Computed values

With r2SCAN meta-GGA, we obtain for orthorhombic BaMgIn₂Sn (space group Imm2) a Ba 5d contribution to N(E_F) in states per eV per Ba atom of 0.24, an In 5s contribution to N(E_F) in states per eV per In atom of 0.069, an In 5p contribution to N(E_F) in states per eV per In atom of 0.24, a Sn 5s contribution to N(E_F) in states per eV per Sn atom of 0.067 and a Sn 5p contribution to N(E_F) in states per eV per Sn atom of 0.20.
With r2SCAN meta-GGA, we obtain for Mg3ZnSn2 (space group Ibam) a Zn 3d contribution to N(E_F) in states per eV per Zn atom of 0.011, a Sn 5s contribution to N(E_F) in states per eV per Sn atom of 0.022 and a Sn 5p contribution to N(E_F) in states per eV per Sn atom of 0.49.